DFT results

At the WC level, an atomically thin sheet of ordered Hf0.75Zr0.25S2 (P-3m1) (2-layer-thick film) shows a directionally averaged hole effective mass (harmonic mean) of 0.247 m₀.
According to r2SCAN+D3(BJ), spinel Sc2ZnO4 has a directionally averaged hole effective mass (harmonic mean) of 1.003 m₀, an isotropic shear modulus μ (Hill approximation) of 80.32 GPa, a VRH-averaged elastic modulus E of 207.9 GPa, an elastic tensor component C11 of 250.6 GPa, an elastic tensor component C12 of 127.3 GPa and an elastic tensor component C44 of 95.87 GPa.